Task: estimate the rev-vdW-DF2 result for the cyclic adsorbate cyclo[CCH2CH2CCHCH2CHCH] on an Ir(100) slab.
Answer: shortest C-Ir distance (adsorbate C, surface Ir) 2.04 Å, shortest H-Ir distance (adsorbate H, surface Ir) 1.87 Å, length of the longest C-C bond within the adsorbed species 1.55 Å and C-H bond length of the adsorbed species 1.19 Å